Crystal; Space group; Functional; Result
Zn4HgSeTe4; #1; Stillinger-Weber (force field); "Voigt–Reuss–Hill shear modulus 21.83 GPa; polycrystalline Young's modulus (Hill) 58.06 GPa; highest zone-center phonon frequency of the computed cell 301.4 cm^-1; ΔE_mix vs. I-4 Zn5SeTe4 and I-4 Hg5SeTe4 4.953 meV atom⁻¹; Hill-averaged Poisson ratio 0.330; polycrystalline longitudinal elastic wave velocity vl 3.725 km s⁻¹"
LaY3Lu2N6; #5; PET-MAD-S 1.6 (machine-learned potential); "Voigt–Reuss–Hill shear modulus 116.0 GPa; polycrystalline Young's modulus (Hill) 275.4 GPa; highest zone-center phonon frequency of the computed cell 561.6 cm^-1; Hill-averaged Poisson ratio 0.187; polycrystalline longitudinal elastic wave velocity vl 6.191 km s⁻¹; polycrystalline transverse sound velocity 3.843 km s⁻¹"
Co6Al5Ge; #65; PET-OMat-S (machine-learned potential); "Voigt–Reuss–Hill shear modulus 74.75 GPa; polycrystalline Young's modulus (Hill) 196.1 GPa; Hill-averaged Poisson ratio 0.312; polycrystalline longitudinal elastic wave velocity vl 6.404 km s⁻¹; polycrystalline transverse sound velocity 3.350 km s⁻¹; ΘD (elastic) 492.1 K"
Rb2KCu3AsP; #160; PET-OMAD-S (machine-learned potential); "Voigt–Reuss–Hill shear modulus 6.95 GPa; polycrystalline Young's modulus (Hill) 18.98 GPa; highest zone-center phonon frequency of the computed cell 365.0 cm^-1; ΔE_mix vs. R-3m Rb2KCu3As2 and R-3m Rb2KCu3P2 -0.602 meV atom⁻¹; Hill-averaged Poisson ratio 0.365; polycrystalline longitudinal elastic wave velocity vl 2.799 km s⁻¹"
PtNi2B; #63; PET-OMat-S (machine-learned potential); "Voigt–Reuss–Hill shear modulus 57.30 GPa; polycrystalline Young's modulus (Hill) 158.2 GPa; Hill-averaged Poisson ratio 0.381; polycrystalline longitudinal elastic wave velocity vl 4.866 km s⁻¹; polycrystalline transverse sound velocity 2.137 km s⁻¹; ΘD (elastic) 326.0 K"
Cs2NiCl5; #107; PBEsol; "Voigt–Reuss–Hill shear modulus 6.06 GPa; polycrystalline Young's modulus (Hill) 15.54 GPa; C11 17.99 GPa; C12 7.05 GPa; C13 9.59 GPa; C33 19.31 GPa"
CoPtF6; #163; AM05; "Voigt–Reuss–Hill shear modulus 31.41 GPa; polycrystalline Young's modulus (Hill) 82.27 GPa; C11 100.4 GPa; C12 51.48 GPa; C13 59.93 GPa"
Zr3Ti2Ag; #123; MACE-MPA-0 (machine-learned potential); "Voigt–Reuss–Hill shear modulus 31.13 GPa; polycrystalline Young's modulus (Hill) 84.66 GPa; C11 151.0 GPa; C12 57.98 GPa; C13 93.54 GPa; C33 114.4 GPa"